Formula	Case	Functional	Remark	Ratio of forward rate constants for H and D, k<sub>f</sub>(H)/k<sub>f</sub>(D), at 125 °C	Ratio of forward rate constants for H and D, k<sub>f</sub>(H)/k<sub>f</sub>(D), at 400 °C
Ge dangling bond backed by two Ge atoms and one Si atom near the interface of SiO<sub>2</sub> on Si<sub>0.25</sub>Ge<sub>0.75</sub>(001) at its own lattice constant	0.5 Å into the Si0.25Ge0.75 from interface 2, total charge 0, reaction: Ge• + H2O → Ge-OH + H	r2SCAN + harmonic transition-state theory	one path at one site in one model; the released atom ends up bonded, not free; an end point may not be fully relaxed; more than one step, with one saddle converged; only H's modes are counted; no tunnelling; not checked against measurements	6.8	3.1
O vacancy close to the GaN(0001)/Al<sub>2</sub>SiO<sub>5</sub> interface	2.4 Å into the amorphous Al2SiO5 from interface 1, the Ga face, (0001), of GaN against Al2SiO5, total charge 0, reaction: Si-Si + H2 → Si-H + H-Si	r2SCAN + harmonic transition-state theory	one path at one site in one model; the reactants have a lower arrangement; only H's modes are counted; no tunnelling; not checked against measurements	3.8	2.6
interfacial Ge dangling bond (Si₂Ge back-bonds) at SiO<sub>2</sub> on unstrained Si<sub>0.75</sub>Ge<sub>0.25</sub>(001)	0.9 Å into the Si0.75Ge0.25 from interface 1, total charge 0, reaction: Ge• + HF → Ge-F + H	r2SCAN + harmonic transition-state theory	one path at one site in one model; the released atom ends up bonded, not free; only H's modes are counted; no tunnelling; not checked against measurements	6.4	3.1